Calculated properties

uncovered TiN(100) vs. amorphous Si3N4 functionalized with NH2 at 4.3/nm² and NH at 4.3/nm², initial uptake of tricarbonyl(2,3-dimethylbutadiene)ruthenium after the inhibitor acetic acid (100 Pa; a layer with a one-molecule gap in each cell wherever it stays), p_precursor = 10 Pa by transition-state theory on rev-vdW-DF2//r2SCAN+rVV10 (no better than guessing on published processes) (remark: this method missed its lab check on sticking probabilities; first steps on ideal surfaces, not a film's selectivity; one patch of a glass that a learned potential made; the limits are for a further step that takes 1 s or no time; the slab has a lower form; this approach missed its lab check on selectivity; uptake on Si3N4 is rough; uptake on TiN(100) may be too low) -> lower bound of log10 of the TiN(100)-to-Si3N4 uptake-rate ratio at 150 °C -4.0, lower bound of log10 of the TiN(100)-to-Si3N4 uptake-rate ratio at 250 °C -5.7, lower bound of log10 of the TiN(100)-to-Si3N4 uptake-rate ratio at 350 °C -6.5, log10(r_TiN(100)/r_Si3N4) upper bound (150 °C) 8.9, log10(r_TiN(100)/r_Si3N4) upper bound (250 °C) 7.3, log10(r_TiN(100)/r_Si3N4) upper bound (350 °C) 6.4